Computed values

Q: What does DFT-r2SCAN give for MoSc3C4 [Immm, #71]?
A: The ⟨μ_spin(Mo)⟩ including induced moments is 0.69 μB.

Task: estimate the r2SCAN+U result for Mn2KFr2F7 [I4/mmm, #139].
Answer: ⟨μ_spin(Mn)⟩ including induced moments 5 μB

Task: estimate the r2SCAN+U result for Co2K3F7 [C2, #5].
Answer: ⟨μ_spin(Co)⟩ including induced moments 3 μB

Task: estimate the r2SCAN+U result for MnCdO3 [R-3, #148].
Answer: ⟨μ_spin(Mn)⟩ including induced moments 3 μB